Computed values

Compound; Symmetry; Theory; Remark; Energy of mixing from ZrGe2SiO8 and ZrHf2SiO8 in the Pmmm structure [meV/atom]
ZrHfGeSiO8; Pmmm; DFT-r2SCAN; doubtful: the cell and its end members may not have kept one structure; 35.35